Ge2IrNiSi2 [R-3m], neutral silicon on the iridium site, 24 atoms per supercell; r2SCAN; average outward relaxation of the first-neighbor shell around the defect: 0.038 Å; maximum change in position of a host atom: 0.126 Å
GeSe, aluminum-for-germanium substitution in a sheet, dopant: Al, 11.1%; r2SCAN+rVV10 (remark: doubtful); workfunction: 3.51 eV